Calculations on LuInN2 (I41/amd) with DFT (PBEsol) (remark: doubtful) yield a static relative permittivity of 40.5.
With DFT (r2SCAN), we obtain for Mg2SSe (I-42d) a static relative permittivity of 6.5.